Computed values

- Ba$_{21}$Al$_{40}$ in P31m, no. 157, Al_Ba + Ba_Al antisite pair, charge: 0: r2SCAN meta-GGA site-exchange energy for two neighboring atoms 1.52 eV